First-principles data

compound  case  method  remark  defect-induced initial-state N 1s core-level shift for one atom 2.5 Å from the defect center [eV]  defect-induced initial-state Ti 2p core-level shift for one atom 2.8 Å from the defect center [eV]  defect-induced initial-state Ti 2p core-level shift for one atom 2.9 Å from the defect center [eV]  defect-induced initial-state Ti 2p core-level shift for one atom 3.0 Å from the defect center [eV]  initial-state Ti 2p core-level shift (CLS) in binding energy due to the defect for a single atom at 3.1 Å from its centre (lower in value of 2 inequivalent sites there) [eV]  defect-induced Ti 2p BE shift without final-state effects (one atom 3.1 Å from the defect center, higher signed value of the 2 site types there) [eV]
a-HfO2 between two TiN(001) contacts (5.2 extra O/nm²)  Ti vacancy (in the electrode's outer plane; nearest its centre are Ti at 1.6 Å, O at 1.7 Å and N at 2.2 Å) in a stack  PBEsol on r2SCAN geometries  atoms' shifts narrowly missed their lab check; one small model of the interface; the stack has a lower, rebuilt form; atoms move off their sites  -0.27  0.10  0.11  0.12  -0.04  0.07